At the DFT (LDA) level, AuTi$_2$ [I4/mmm, #139] shows a bulk modulus B of 163 GPa. According to DFT-PBEsol, Al$_2$CuMo [P4/mmm, #123] has a bulk modulus B of 162 GPa. At the PET-MAD-S 1.6 (machine-learned potential) level, ZnBa$_2$ [I4/mcm, #140] shows a bulk modulus B of 16 GPa. According to DFT-PBEsol, Ga$_2$InSb$_3$ [I$\bar{4}$m2, #119] has a bulk modulus B of 48 GPa. According to PET-MAD-S 1.6 (machine-learned potential), PbLi$_2$F$_6$ [P$\bar{3}$1m, #162] has a bulk modulus B of 61 GPa. At the PET-MAD-S 1.6 (machine-learned potential) level, NaHfS2 [R-3m] shows a bulk modulus B of 62 GPa. At the DFT-PBEsol level, AlZnPO [Pca2$_1$, #29] shows a bulk modulus B of 96 GPa. At the DFT-PBEsol level, ZnCaN [P4$_2$/mmc, #131] shows a bulk modulus B of 79 GPa. At the PET-OMat-S+D3(BJ) (machine-learned potential) level, Sn$_2$MgBeSb$_4$ [I$\bar{4}$2m, #121] shows a bulk modulus B of 45 GPa. At the hybrid DFT (HSE06) level, NiRhY$_2$ [P4/mmm, #123] shows a bulk modulus B of 99 GPa. At the SevenNet-0 (machine-learned potential) level, Na2CdPbO4 [I-42m] shows a bulk modulus B of 51 GPa. At the PET-OMAD-S (machine-learned potential) level, Al$_3$Pd$_3$Ag [Imm2, #44] shows a bulk modulus B of 130 GPa. According to SevenNet-l3i5 (machine-learned potential), Pt4Si3Ge5 [P-43m] has a bulk modulus B of 124 GPa. According to hybrid DFT (HSE06), BaAg2Si2 [I4/mmm] has a bulk modulus B of 67 GPa. According to DFT-PBEsol, VTi$_3$O$_6$ [R3, #146] has a bulk modulus B of 230 GPa. According to DFT-PBEsol, IrSr$_2$ [Fm$\bar{3}$m, #225] has a bulk modulus B of 42 GPa. According to rVV10, SiBiTe$_3$ [P$\bar{3}$1m, #162] has a bulk modulus B of 25 GPa. At the MACE-MPA-0 (machine-learned potential) level, PtMgO$_3$ [R3c, #161] shows a bulk modulus B of 176 GPa. According to DFT-PBEsol, β-ZrBaP$_2$O$_8$ has a bulk modulus B of 70 GPa. According to DFT-PBEsol, ordered GeSe$_{0.75}$S$_{0.25}$ [Cm, #8] has a bulk modulus B of 19 GPa. At the rVV10 level, La$_4$AsPBr$_4$ [C2/m, #12] shows a bulk modulus B of 31 GPa. At the PET-OMat-S (machine-learned potential) level, CuRu$_7$ [Fm$\bar{3}$m, #225] shows a bulk modulus B of 270 GPa. At the PET-OMAD-S (machine-learned potential) level, InPdZrLi [F$\bar{4}$3m, #216] shows a bulk modulus B of 107 GPa. According to PET-OMat-S (machine-learned potential), Nb$_2$TaCN$_2$ [Amm2, #38] has a bulk modulus B of 305 GPa. At the MACE-MPA-0 (machine-learned potential) level, ZnAuSc$_2$ [P4/mmm, #123] shows a bulk modulus B of 73 GPa. At the DFT-PBEsol level, Gd$_2$AsO$_2$ [I4/mmm, #139] shows a bulk modulus B of 77 GPa. At the DFT-PBEsol level, ordered ZnS$_{0.25}$Se$_{0.5}$Te$_{0.25}$ [Amm2, #38] shows a bulk modulus B of 62 GPa. According to DFT-PBEsol, AlPtZr [P6$_3$/mmc, #194] has a bulk modulus B of 158 GPa. At the DFT (r2SCAN) level, chalcopyrite GaCuSe$_2$ [I$\bar{4}$2d, #122] shows a bulk modulus B of 70 GPa. Experiment gives GaCuSe2 (I-42d) a bulk modulus of 71 GPa (chalcopyrite). According to DFT-PBEsol, Ca$_2$As$_3$PN$_8$ [P1, #1] has a bulk modulus B of 72 GPa. At the DFT (LDA) level, Ba2MgTeO6 [Fm-3m] shows a bulk modulus B of 137 GPa. According to hybrid DFT (HSE06), AlPdSb [F$\bar{4}$3m, #216] has a bulk modulus B of 103 GPa.